{"compound": "wurtzite GaN", "system": "(0001) film at -2% biaxial strain", "method": "LDA", "remark": "not checked against measurements", "static dielectric constant in the c-plane, strain-clamped": 9.22, "ε∥(0) for E ∥ c at fixed strain": 10.45}